crystal	symmetry	system	functional	remark	result
the reaction SiHCl* → SiCl* + H* on Si-terminated IrSi(011) (axes b < a < c)	-	-	r2SCAN+rVV10//rev-vdW-DF2	the same calculation in rev-vdW-DF2 missed its lab check; the saddle has no imaginary mode on a rigid slab	intrinsic activation energy of the surface step, from the adsorbed reactant 0.38 eV
SiO₂ layer on the (110) surface of silicon	-	O atom (bonded to 2 Si at 1.59 to 1.72 Å with an angle of 131°; 2.3 Å from the defect's centre; 1.2 Å into the amorphous SiO2 from the interface) at interstitial H (charge -1; 0.1 Å into the Si from the interface) in a stack	r2SCAN ΔSCF on HSE06 geometries	atoms' shifts narrowly missed their lab check; one small model of the interface	ΔBE (O 1s, same atom, with defect minus without) -1.26 eV
MoOF₄···cyclo[OSiH₂OSiH₂] reactant complex leading to MoO(OSiH₂OSiH₂F)F₃ in the gas phase	-	singlet; second reactant: a molecular model of a siloxane ring of two Si; surface modeled: silica	ωB97M-V//ωB97X-D3(BJ)	not checked against measurements	H_rel (298 K, separated reactants as zero) -78.0 kJ/mol
CF₃ adsorbed on the bare (0001) facet of Ru	-	molecular adsorption, coverage 0.99 nm⁻²	r2SCAN+rVV10	this method missed its lab check	adsorption energy E_ads (negative = exothermic) -2.39 eV
a single Mo adatom at a close-packed step of Mo(110)	-	-	r2SCAN+rVV10	the slab's magnetism may be an artefact	nearest-neighbor Mo distance at the step foot 2.39 Å; Bader atomic charge at the step foot -0.14 e; magnitude of the Hirshfeld-partitioned spin moment at the step foot 0.00 μB
monoclinic hafnium(IV) oxide	No. 14	pair made of a Nb dopant on a Hf site and an O monovacancy, O sublattice position coordinated by 3 Hf atoms, mean separation 2.08 Å, total spin magnetization 1 μB (charge state +2), 0 μB (charge state +1)	HISS	a lower electronic state was found; such values missed their lab check	vertical optical emission energy, conduction band to defect, charge +2 before capture 1.12 eV; vertical photoionization energy for electron emission from charge state +1 3.52 eV
bixbyite In2O3	Ia-3	N on O's site next to a vacancy of O, charge +1, C1 symmetry	r²SCAN	-	mean separation of the defect's nitrogen atom from 3 neighbouring indium atoms 2.127 Å; net μ_spin 0 μB
α-aluminum(III) oxide	No. 167	pair made of an O monovacancy and interstitial H, most stable configuration of each charge state	r²SCAN	not checked against measurements	ε(3-/-) − Ev 7.02 eV; rate of change with pressure of ET − EV for the (-1/-3) level 35 meV/GPa; d[EC − ε(-1/-3)]/dP 14 meV/GPa